tetragonal Co3Ni2Si10 [No. 139] by SOGGA => DOS near EF (about ±0.4 eV) 0.209 states/eV per atom